We ran PBEsol ΔSCF on r2SCAN geometries on the O_{As}–H_{i} pair in zinc blende gallium(III) arsenide in F-43m (charge 0, atom: As with 4 Ga at 2.43 to 2.44 Å, 3.3 Å from the defect) (remark: such values missed their lab check; one k-point can split like atoms by about 0.3 eV) and found that its ΔBE(As 3d) vs. defect-free bulk is -0.11 eV. When In_{As} in CuAu-I ordered In0.5Ga0.5As in P-4m2 (In and Ga in alternate (001) planes (the real alloy is mostly random), charge 0, atom: As with 2 Ga at 2.51 Å and 2 In at 2.69 to 2.74 Å, 3.9 Å from the defect) is calculated with r2SCAN ΔSCF (remark: such values missed their lab check; one k-point can split like atoms by about 0.3 eV), the ΔBE(As 3d) vs. defect-free bulk is 0.12 eV, the initial-state contribution to the As 3d core-level shift relative to the perfect crystal is 0.27 eV and the final-state relaxation contribution to the As 3d BE shift from the perfect-lattice value is -0.15 eV. When an As atom (bonded to 2 Ga at 2.43 to 2.52 Å and 2 In at 2.64 to 2.66 Å; 4.0 Å from the defect's centre; 4.9 Å into the In0.5Ga0.5As from the interface) at an As vacancy (charge +1; 4.8 Å into the In0.5Ga0.5As from the interface) in a stack of Al2O3/cation-terminated In0.5Ga0.5As(001) is calculated with HSE06 ΔSCF (remark: atoms' shifts narrowly missed their lab check; one small model of the interface; the alloy is an ordered stand-in), the As 3d core-level shift relative to the same atom in the defect-free structure is 0.45 eV.